First-principles data

* CdIn$_{2}$ in Fm-3m, on the lattice of AuIn2: DFT (PBE) mean nearest-neighbor separation 2.901 Å, average distance from the Cd site to its 8 nearest neighbors 2.901 Å
* Y$_{3}$InS$_{3}$Se$_{3}$ in R3m, on the lattice of Bi3InS3Se3: PBE+D3(BJ) mean nearest-neighbor separation 2.717 Å, average distance from the Y site to its 6 nearest neighbors 2.812 Å
* Sr$_{2}$YTaO$_{6}$ in Amm2, on the lattice of Sr2ScTaO6: DFT (PBEsol) mean nearest-neighbor separation 2.073 Å, average distance from the Y site to its 6 nearest neighbors 2.089 Å
* kesterite Cu2ZnSnSe4 in I-4, +2.25% shear strain between [110] and [001]: DFT (PBE) mean nearest-neighbor separation 2.465 Å, d$_{min}$(Se–first shell) 2.432 Å, maximum first-shell Se–neighbour separation r$_{max}$ 2.634 Å
* PbHf$_{2}$SiO$_{8}$ in P2, on the lattice of SnHf2SiO8: DFT (PBE) mean nearest-neighbor separation 1.906 Å, average distance from the Pb site to its 6 nearest neighbors 2.145 Å
* cubic CdTe, +1% uniaxial strain along [111], other dimensions held: DFT (PBEsol) mean nearest-neighbor separation 2.820 Å, d$_{min}$(Cd–first shell) 2.820 Å, maximum first-shell Cd–neighbour separation r$_{max}$ 2.825 Å
* ordered Si$_{0.5}$Ge$_{0.5}$ in P6$_{3}$mc, +3% shear strain between [11-20] and [1-100]: DFT (PBE) mean nearest-neighbor separation 2.414 Å, d$_{min}$(Ge–first shell) 2.414 Å, maximum first-shell Ge–neighbour separation r$_{max}$ 2.458 Å
* FeCoNi in Amm2, +3% biaxial strain in the (001) plane, other dimensions held: DFT (PBEsol) mean nearest-neighbor separation 2.480 Å, d$_{min}$(Ni–first shell) 2.471 Å, maximum first-shell Ni–neighbour separation r$_{max}$ 2.539 Å
* ZrPbPBr, ultrathin sheet, +2.4% biaxial strain in its plane: DFT (PBEsol) mean nearest-neighbor separation 2.666 Å, z$_{max}$ − z$_{min}$ of the atomic positions 7.337 Å, d$_{min}$(Pb–first shell) 2.673 Å, maximum first-shell Pb–neighbour separation r$_{max}$ 2.673 Å
* ordered PdSe$_{0.5}$Te$_{0.5}$, ultrathin sheet: DFT (PBEsol) mean nearest-neighbor separation 2.504 Å, z$_{max}$ − z$_{min}$ of the atomic positions 2.744 Å, unit-cell edge length a 4.271 Å, average distance from the Pd site to its 8 nearest neighbors 2.781 Å
* bcc Fe in Im-3m: DFT (PBE) mean nearest-neighbor separation 2.451 Å, unit-cell edge length a 2.831 Å, average distance from the Fe site to its 8 nearest neighbors 2.451 Å; vs experiment: a = 2.866 Å (α)
* CaCu5-type LaNi5 in P6/mmm, +1% biaxial strain in the (0001) plane, other dimensions held: DFT (PBEsol) mean nearest-neighbor separation 2.500 Å, d$_{min}$(La–first shell) 2.866 Å, maximum first-shell La–neighbour separation r$_{max}$ 3.162 Å
* YCI, sheet, +3% uniaxial strain along a shortest lattice vector, other dimensions held: DFT (PBE) mean nearest-neighbor separation 2.264 Å, z$_{max}$ − z$_{min}$ of the atomic positions 6.878 Å, d$_{min}$(C–first shell) 1.325 Å, maximum first-shell C–neighbour separation r$_{max}$ 1.325 Å
* C, ultrathin sheet, +0.5% uniaxial strain in its plane, at right angles to a shortest lattice vector: DFT (PBE) (remark: doubtful: the k-mesh, or the interpolation on it, may be too coarse) mean nearest-neighbor separation 1.422 Å, d$_{min}$(C–first shell) 1.422 Å, maximum first-shell C–neighbour separation r$_{max}$ 1.433 Å, resulting in-plane strain in the transverse direction -0.196 %
* beta-VLiAsO₅, +1.5% strain along the [100] axis, no transverse cell relaxation: DFT (PBE) mean nearest-neighbor separation 1.745 Å, d$_{min}$(Li–first shell) 2.063 Å, maximum first-shell Li–neighbour separation r$_{max}$ 2.253 Å
* PtPd$_{3}$Ge$_{2}$Si$_{2}$ in Pm, +3.38% shear strain between [100] and [010]: DFT (PBEsol) mean nearest-neighbor separation 2.445 Å, d$_{min}$(Ge–first shell) 2.469 Å, maximum first-shell Ge–neighbour separation r$_{max}$ 2.926 Å
* WMo$_{2}$VS$_{8}$ in Imm2, +1.5% shear strain between [001] and [010]: r2SCAN+D3(BJ) mean nearest-neighbor separation 2.378 Å, d$_{min}$(W–first shell) 2.376 Å, maximum first-shell W–neighbour separation r$_{max}$ 2.395 Å
* PdPtSn2 in Pmn21, on the lattice of PdNiSn2: DFT (PBEsol) mean nearest-neighbor separation 2.627 Å, average distance from the Pt site to its 10 nearest neighbors 2.816 Å
* MgZnAsCl, ultrathin sheet, +0.5% biaxial strain in its plane: DFT (PBE) mean nearest-neighbor separation 2.514 Å, z$_{max}$ − z$_{min}$ of the atomic positions 3.576 Å, d$_{min}$(Mg–first shell) 2.640 Å, maximum first-shell Mg–neighbour separation r$_{max}$ 3.287 Å
* HfSnSe$_{2}$Te$_{2}$, ultrathin sheet, on the lattice of HfTiSe2Te2: DFT (PBE) mean nearest-neighbor separation 2.732 Å, z$_{max}$ − z$_{min}$ of the atomic positions 3.849 Å, average distance from the Sn site to its 6 nearest neighbors 2.802 Å
* K$_{3}$NaLi$_{4}$S$_{4}$ in P-43m, on the lattice of NaAg3Li4S4: DFT (PBE) mean nearest-neighbor separation 2.570 Å, average distance from the K site to its 4 nearest neighbors 2.676 Å
* WSTe in P-6m2, on the lattice of ReSTe: PBE+D3(BJ) mean nearest-neighbor separation 2.564 Å, average distance from the W site to its 6 nearest neighbors 2.564 Å
* Pb$_{2}$GeSiO$_{8}$ in Pm, on the lattice of Sn2GeSiO8: DFT (PBEsol) mean nearest-neighbor separation 1.896 Å, average distance from the Pb site to its 6 nearest neighbors 2.095 Å
* Co3Ag in Imm2, +4.5% shear strain between [001] and [010]: DFT (PBEsol) mean nearest-neighbor separation 2.423 Å, d$_{min}$(Ag–first shell) 2.566 Å, maximum first-shell Ag–neighbour separation r$_{max}$ 2.782 Å